{"compound": "NH on the (0001) surface of ruthenium", "method": "rev-vdW-DF2", "shortest N–Ru bond length between adsorbate and surface [Å]": 2.01, "N–H bond distance in the adsorbate [Å]": 1.03}